ωB97X-D3(BJ) run on gaseous SnCl2(PMe3)⁻, doublet, anion of: dichloro(trimethylphosphine)tin finished: maximum Hirshfeld net spin (α − β) at any one chlorine centre = 0.05, Hirshfeld spin population on the PMe3 ligand = 0.12
ωB97X-D3(BJ) run on gaseous HfCl4(thf)⁻, doublet, anion of: tetrachloro(tetrahydrofuran)hafnium finished: maximum Hirshfeld net spin (α − β) at any one chlorine centre = 0.07, Hirshfeld spin population on the tetrahydrofuran ligand = 0.07